Q: What does binary-encounter-Bethe (BEB) theory on Hartree-Fock orbitals with an ωB97M-V threshold give for gaseous RuI (name: ruthenium monoiodide) (remark: not checked against measurements; Hartree-Fock's electronic state may differ from DFT's)?
A: The electron-impact ionization rate coefficient (Maxwellian electrons, kT = 2 eV) is 1.1e-15 m³/s, the electron-impact ionization rate coefficient (Maxwellian electrons, kT = 3 eV) is 6.3e-15 m³/s, the electron-impact ionization rate coefficient (Maxwellian electrons, kT = 5 eV) is 3e-14 m³/s and the electron-impact ionization rate coefficient (Maxwellian electrons, kT = 10 eV) is 1.1e-13 m³/s.

Q: What does binary-encounter-Bethe (BEB) theory on Hartree-Fock orbitals with an ωB97M-V threshold give for gaseous Mo(OAc)3 (name: tris(acetato)molybdenum) (remark: not checked against measurements; Hartree-Fock's electronic state may differ from DFT's)?
A: The electron-impact ionization rate coefficient (Maxwellian electrons, kT = 2 eV) is 2.8e-16 m³/s, the electron-impact ionization rate coefficient (Maxwellian electrons, kT = 3 eV) is 2.6e-15 m³/s, the electron-impact ionization rate coefficient (Maxwellian electrons, kT = 5 eV) is 2e-14 m³/s and the electron-impact ionization rate coefficient (Maxwellian electrons, kT = 10 eV) is 1.3e-13 m³/s.

Task: estimate the binary-encounter-Bethe (BEB) theory on Hartree-Fock orbitals with an ωB97M-V threshold result for gaseous SiH3CH2SiH2Me (name: 1,3-disilabutane) (remark: not checked against measurements).
Answer: electron-impact ionization rate coefficient (Maxwellian electrons, kT = 2 eV) 2.2e-16 m³/s, electron-impact ionization rate coefficient (Maxwellian electrons, kT = 3 eV) 2.3e-15 m³/s, electron-impact ionization rate coefficient (Maxwellian electrons, kT = 5 eV) 1.7e-14 m³/s and electron-impact ionization rate coefficient (Maxwellian electrons, kT = 10 eV) 9.5e-14 m³/s

Q: What does binary-encounter-Bethe (BEB) theory on Hartree-Fock orbitals with an ωB97M-V threshold give for gaseous C3H6 (name: propene) (remark: not checked against measurements)?
A: The electron-impact ionization rate coefficient (Maxwellian electrons, kT = 2 eV) is 1.7e-16 m³/s, the electron-impact ionization rate coefficient (Maxwellian electrons, kT = 3 eV) is 1.4e-15 m³/s, the electron-impact ionization rate coefficient (Maxwellian electrons, kT = 5 eV) is 9.3e-15 m³/s and the electron-impact ionization rate coefficient (Maxwellian electrons, kT = 10 eV) is 5.1e-14 m³/s.

Q: What does binary-encounter-Bethe (BEB) theory on Hartree-Fock orbitals with an ωB97M-V threshold give for gaseous PCl2 (name: phosphorus dichloride) (remark: not checked against measurements)?
A: The electron-impact ionization rate coefficient (Maxwellian electrons, kT = 2 eV) is 2.7e-16 m³/s, the electron-impact ionization rate coefficient (Maxwellian electrons, kT = 3 eV) is 2.1e-15 m³/s, the electron-impact ionization rate coefficient (Maxwellian electrons, kT = 5 eV) is 1.3e-14 m³/s and the electron-impact ionization rate coefficient (Maxwellian electrons, kT = 10 eV) is 6.8e-14 m³/s.

Q: What does binary-encounter-Bethe (BEB) theory on Hartree-Fock orbitals with an ωB97M-V threshold give for gaseous AuF (name: gold monofluoride) (remark: not checked against measurements; its ionization threshold is unsure; Hartree-Fock's electronic state may differ from DFT's)?
A: The electron-impact ionization rate coefficient (Maxwellian electrons, kT = 2 eV) is 8.8e-17 m³/s, the electron-impact ionization rate coefficient (Maxwellian electrons, kT = 3 eV) is 9.1e-16 m³/s, the electron-impact ionization rate coefficient (Maxwellian electrons, kT = 5 eV) is 7e-15 m³/s and the electron-impact ionization rate coefficient (Maxwellian electrons, kT = 10 eV) is 4.1e-14 m³/s.

Q: What does binary-encounter-Bethe (BEB) theory on Hartree-Fock orbitals with an ωB97M-V threshold give for gaseous GeCp2 (name: bis(cyclopentadienyl)germanium) (remark: not checked against measurements)?
A: The electron-impact ionization rate coefficient (Maxwellian electrons, kT = 2 eV) is 1.5e-15 m³/s, the electron-impact ionization rate coefficient (Maxwellian electrons, kT = 3 eV) is 9e-15 m³/s, the electron-impact ionization rate coefficient (Maxwellian electrons, kT = 5 eV) is 4.6e-14 m³/s and the electron-impact ionization rate coefficient (Maxwellian electrons, kT = 10 eV) is 2e-13 m³/s.

Q: What does binary-encounter-Bethe (BEB) theory on Hartree-Fock orbitals with an ωB97M-V threshold give for gaseous ZnMe(tBu) (name: (tert-butyl)(methyl)zinc) (remark: not checked against measurements)?
A: The electron-impact ionization rate coefficient (Maxwellian electrons, kT = 2 eV) is 4.9e-16 m³/s, the electron-impact ionization rate coefficient (Maxwellian electrons, kT = 3 eV) is 3.5e-15 m³/s, the electron-impact ionization rate coefficient (Maxwellian electrons, kT = 5 eV) is 2.2e-14 m³/s and the electron-impact ionization rate coefficient (Maxwellian electrons, kT = 10 eV) is 1.1e-13 m³/s.

Q: What does binary-encounter-Bethe (BEB) theory on Hartree-Fock orbitals with an ωB97M-V threshold give for gaseous SiCpF3 (name: (cyclopentadienyl)trifluorosilane) (remark: not checked against measurements)?
A: The electron-impact ionization rate coefficient (Maxwellian electrons, kT = 2 eV) is 3.2e-16 m³/s, the electron-impact ionization rate coefficient (Maxwellian electrons, kT = 3 eV) is 2.3e-15 m³/s, the electron-impact ionization rate coefficient (Maxwellian electrons, kT = 5 eV) is 1.5e-14 m³/s and the electron-impact ionization rate coefficient (Maxwellian electrons, kT = 10 eV) is 8.4e-14 m³/s.

Task: estimate the binary-encounter-Bethe (BEB) theory on Hartree-Fock orbitals with an ωB97M-V threshold result for gaseous GeF3(OH) (name: trifluoro(hydroxy)germane) (remark: not checked against measurements).
Answer: electron-impact ionization rate coefficient (Maxwellian electrons, kT = 2 eV) 1.2e-17 m³/s, electron-impact ionization rate coefficient (Maxwellian electrons, kT = 3 eV) 2.2e-16 m³/s, electron-impact ionization rate coefficient (Maxwellian electrons, kT = 5 eV) 2.8e-15 m³/s and electron-impact ionization rate coefficient (Maxwellian electrons, kT = 10 eV) 2.5e-14 m³/s

Q: What does binary-encounter-Bethe (BEB) theory on Hartree-Fock orbitals with an ωB97M-V threshold give for gaseous AlMe2(OSiMe3) (name: dimethyl(trimethylsiloxo)aluminium) (remark: not checked against measurements)?
A: The electron-impact ionization rate coefficient (Maxwellian electrons, kT = 2 eV) is 3.6e-16 m³/s, the electron-impact ionization rate coefficient (Maxwellian electrons, kT = 3 eV) is 3.4e-15 m³/s, the electron-impact ionization rate coefficient (Maxwellian electrons, kT = 5 eV) is 2.5e-14 m³/s and the electron-impact ionization rate coefficient (Maxwellian electrons, kT = 10 eV) is 1.4e-13 m³/s.

Task: estimate the binary-encounter-Bethe (BEB) theory on Hartree-Fock orbitals with an ωB97M-V threshold result for gaseous SeH(NEtMe) (name: (ethylmethylamido)hydridoselenium) (remark: not checked against measurements).
Answer: electron-impact ionization rate coefficient (Maxwellian electrons, kT = 2 eV) 5e-16 m³/s, electron-impact ionization rate coefficient (Maxwellian electrons, kT = 3 eV) 3.5e-15 m³/s, electron-impact ionization rate coefficient (Maxwellian electrons, kT = 5 eV) 2.1e-14 m³/s and electron-impact ionization rate coefficient (Maxwellian electrons, kT = 10 eV) 1e-13 m³/s

Task: estimate the binary-encounter-Bethe (BEB) theory on Hartree-Fock orbitals with an ωB97M-V threshold result for gaseous MoMe (name: methylmolybdenum) (remark: not checked against measurements; Hartree-Fock's electronic state may differ from DFT's).
Answer: electron-impact ionization rate coefficient (Maxwellian electrons, kT = 2 eV) 8.8e-16 m³/s, electron-impact ionization rate coefficient (Maxwellian electrons, kT = 3 eV) 4.7e-15 m³/s, electron-impact ionization rate coefficient (Maxwellian electrons, kT = 5 eV) 2.2e-14 m³/s and electron-impact ionization rate coefficient (Maxwellian electrons, kT = 10 eV) 8.6e-14 m³/s

Q: What does binary-encounter-Bethe (BEB) theory on Hartree-Fock orbitals with an ωB97M-V threshold give for gaseous S(OMe)2 (name: dimethoxosulfur) (remark: not checked against measurements)?
A: The electron-impact ionization rate coefficient (Maxwellian electrons, kT = 2 eV) is 3.2e-16 m³/s, the electron-impact ionization rate coefficient (Maxwellian electrons, kT = 3 eV) is 2.2e-15 m³/s, the electron-impact ionization rate coefficient (Maxwellian electrons, kT = 5 eV) is 1.4e-14 m³/s and the electron-impact ionization rate coefficient (Maxwellian electrons, kT = 10 eV) is 7.3e-14 m³/s.

Task: estimate the binary-encounter-Bethe (BEB) theory on Hartree-Fock orbitals with an ωB97M-V threshold result for gaseous Pt(CO)2(PH3) (name: dicarbonyl(phosphine)platinum) (remark: not checked against measurements; Hartree-Fock's electronic state may differ from DFT's).
Answer: electron-impact ionization rate coefficient (Maxwellian electrons, kT = 2 eV) 5.2e-16 m³/s, electron-impact ionization rate coefficient (Maxwellian electrons, kT = 3 eV) 3.6e-15 m³/s, electron-impact ionization rate coefficient (Maxwellian electrons, kT = 5 eV) 2.1e-14 m³/s and electron-impact ionization rate coefficient (Maxwellian electrons, kT = 10 eV) 1.1e-13 m³/s

Q: What does binary-encounter-Bethe (BEB) theory on Hartree-Fock orbitals with an ωB97M-V threshold give for gaseous RhBr(CO) (name: bromo(carbonyl)rhodium) (remark: not checked against measurements; Hartree-Fock's electronic state may differ from DFT's)?
A: The electron-impact ionization rate coefficient (Maxwellian electrons, kT = 2 eV) is 5.9e-16 m³/s, the electron-impact ionization rate coefficient (Maxwellian electrons, kT = 3 eV) is 3.9e-15 m³/s, the electron-impact ionization rate coefficient (Maxwellian electrons, kT = 5 eV) is 2.1e-14 m³/s and the electron-impact ionization rate coefficient (Maxwellian electrons, kT = 10 eV) is 9.5e-14 m³/s.

Task: estimate the binary-encounter-Bethe (BEB) theory on Hartree-Fock orbitals with an ωB97M-V threshold result for gaseous HCOF (name: formyl fluoride) (remark: not checked against measurements).
Answer: electron-impact ionization rate coefficient (Maxwellian electrons, kT = 2 eV) 1.8e-17 m³/s, electron-impact ionization rate coefficient (Maxwellian electrons, kT = 3 eV) 2.4e-16 m³/s, electron-impact ionization rate coefficient (Maxwellian electrons, kT = 5 eV) 2.3e-15 m³/s and electron-impact ionization rate coefficient (Maxwellian electrons, kT = 10 eV) 1.7e-14 m³/s

Q: What does binary-encounter-Bethe (BEB) theory on Hartree-Fock orbitals with an ωB97M-V threshold give for gaseous HfCl(NMe2)3 (name: chlorotris(dimethylamido)hafnium) (remark: not checked against measurements; Hartree-Fock's electronic state may differ from DFT's)?
A: The electron-impact ionization rate coefficient (Maxwellian electrons, kT = 2 eV) is 1.3e-15 m³/s, the electron-impact ionization rate coefficient (Maxwellian electrons, kT = 3 eV) is 7.9e-15 m³/s, the electron-impact ionization rate coefficient (Maxwellian electrons, kT = 5 eV) is 4.4e-14 m³/s and the electron-impact ionization rate coefficient (Maxwellian electrons, kT = 10 eV) is 2.2e-13 m³/s.

Q: What does binary-encounter-Bethe (BEB) theory on Hartree-Fock orbitals with an ωB97M-V threshold give for gaseous PH2F (name: fluorophosphine) (remark: not checked against measurements)?
A: The electron-impact ionization rate coefficient (Maxwellian electrons, kT = 2 eV) is 1e-16 m³/s, the electron-impact ionization rate coefficient (Maxwellian electrons, kT = 3 eV) is 8.6e-16 m³/s, the electron-impact ionization rate coefficient (Maxwellian electrons, kT = 5 eV) is 5.7e-15 m³/s and the electron-impact ionization rate coefficient (Maxwellian electrons, kT = 10 eV) is 3.1e-14 m³/s.

Task: estimate the binary-encounter-Bethe (BEB) theory on Hartree-Fock orbitals with an ωB97M-V threshold result for gaseous Rh(SiH3)(CO)4 (name: tetracarbonyl(silyl)rhodium) (remark: not checked against measurements; Hartree-Fock's electronic state may differ from DFT's).
Answer: electron-impact ionization rate coefficient (Maxwellian electrons, kT = 2 eV) 4.7e-16 m³/s, electron-impact ionization rate coefficient (Maxwellian electrons, kT = 3 eV) 3.3e-15 m³/s, electron-impact ionization rate coefficient (Maxwellian electrons, kT = 5 eV) 2.1e-14 m³/s and electron-impact ionization rate coefficient (Maxwellian electrons, kT = 10 eV) 1.1e-13 m³/s

Task: estimate the binary-encounter-Bethe (BEB) theory on Hartree-Fock orbitals with an ωB97M-V threshold result for gaseous HfCl4(NMe3) (name: tetrachloro(trimethylamine)hafnium) (remark: not checked against measurements; Hartree-Fock's electronic state may differ from DFT's).
Answer: electron-impact ionization rate coefficient (Maxwellian electrons, kT = 2 eV) 3.6e-16 m³/s, electron-impact ionization rate coefficient (Maxwellian electrons, kT = 3 eV) 3.7e-15 m³/s, electron-impact ionization rate coefficient (Maxwellian electrons, kT = 5 eV) 2.9e-14 m³/s and electron-impact ionization rate coefficient (Maxwellian electrons, kT = 10 eV) 1.7e-13 m³/s

Q: What does binary-encounter-Bethe (BEB) theory on Hartree-Fock orbitals with an ωB97M-V threshold give for gaseous TaI4 (name: tantalum tetraiodide) (remark: not checked against measurements; its ionization threshold is unsure; Hartree-Fock's electronic state may differ from DFT's)?
A: The electron-impact ionization rate coefficient (Maxwellian electrons, kT = 2 eV) is 1.3e-15 m³/s, the electron-impact ionization rate coefficient (Maxwellian electrons, kT = 3 eV) is 9e-15 m³/s, the electron-impact ionization rate coefficient (Maxwellian electrons, kT = 5 eV) is 5e-14 m³/s and the electron-impact ionization rate coefficient (Maxwellian electrons, kT = 10 eV) is 2.2e-13 m³/s.

Q: What does binary-encounter-Bethe (BEB) theory on Hartree-Fock orbitals with an ωB97M-V threshold give for gaseous VCl3(SMe) (name: trichloro(methanethiolato)vanadium) (remark: not checked against measurements; Hartree-Fock's electronic state may differ from DFT's)?
A: The electron-impact ionization rate coefficient (Maxwellian electrons, kT = 2 eV) is 3.7e-16 m³/s, the electron-impact ionization rate coefficient (Maxwellian electrons, kT = 3 eV) is 3.2e-15 m³/s, the electron-impact ionization rate coefficient (Maxwellian electrons, kT = 5 eV) is 2.3e-14 m³/s and the electron-impact ionization rate coefficient (Maxwellian electrons, kT = 10 eV) is 1.2e-13 m³/s.

Q: What does binary-encounter-Bethe (BEB) theory on Hartree-Fock orbitals with an ωB97M-V threshold give for gaseous Ga(NMe2) (name: (dimethylamido)gallium) (remark: not checked against measurements)?
A: The electron-impact ionization rate coefficient (Maxwellian electrons, kT = 2 eV) is 7.5e-16 m³/s, the electron-impact ionization rate coefficient (Maxwellian electrons, kT = 3 eV) is 4.2e-15 m³/s, the electron-impact ionization rate coefficient (Maxwellian electrons, kT = 5 eV) is 2.1e-14 m³/s and the electron-impact ionization rate coefficient (Maxwellian electrons, kT = 10 eV) is 8.9e-14 m³/s.